DFT results

Q: What does DFT-PBEsol give for a neutral Mg vacancy in MgIn2 (C2/m) (27-atom cell)?
A: The density of states N(E) averaged over approximately EF ± 0.4 eV is 0.434 states/eV per atom.

Task: estimate the RPBE result for a thin film exposing the (100) face of BaHCl (~9 Å thick).
Answer: ionization potential 4.85 eV

Task: estimate the DFT (r2SCAN) result for a Mg-on-Ag substitution in tetragonal AgCuIn4 (#97) (1 out of 4) (remark: doubtful: it includes the strain energy of another functional's geometry).
Answer: substitutional energy 0.09 eV

Q: What does MACE-MPA-0 (machine-learned potential) give for a neutral Si vacancy in WMoCSi (P3m1) (36-atom cell, from the pure elements) (remark: doubtful: it relaxed to a cell whose proportions differ from the given one's by over 8%)?
A: The E_form is 1.62 eV.

Q: What does optB86b-vdW give for a 2D form of rhombohedral ordered In0.5Ga0.5S0.5Se0.5 (#160) (1 monolayer) (remark: doubtful)?
A: The ionization potential is 6.06 eV.

Task: estimate the DFT (r2SCAN) result for a neutral In vacancy in hexagonal InGa2N3 (#186) (36 atoms per supercell).
Answer: total magnetic moment per cell 3 μ_B and largest single-site spin moment (m_max) 0.529 μ_B

Task: estimate the revPBE result for an As-on-Si substitution (next to 3 C) in rhombohedral CSi3 (#160) (1 out of 21) (remark: doubtful: it includes the strain energy of another functional's geometry).
Answer: substitutional energy 1.06 eV

Q: What does DFT (LDA) give for the (110) cubic Li2AgGe surface (#225) (4.4 Å thick)?
A: The vacuum work function is 3.08 eV.

Q: What does DFT-PBEsol give for the (11-20) rhombohedral FeCoSi4 surface (#166) (7.6 Å thick) (remark: doubtful)?
A: The density of states N(E) averaged over approximately EF ± 0.2 eV is 0.646 states/eV per atom.

Q: What does hybrid DFT (HSE06) give for the (100) tetragonal LiBeAs surface (#129) (7.5 Å thick)?
A: The ionization potential is 4.47 eV.

Task: estimate the SevenNet-l3i5 (machine-learned potential) result for tetragonal ordered CdTe0.25Se0.5S0.25 (#111).
Answer: ΔEf -0.58 eV per atom

Q: What does SevenNet-l3i5 (machine-learned potential) give for a N-on-C substitution (site 5 of 5) in rhombohedral ordered Sn0.2Si0.8C (#160) (1 out of 15)?
A: The substitutional energy is -0.79 eV.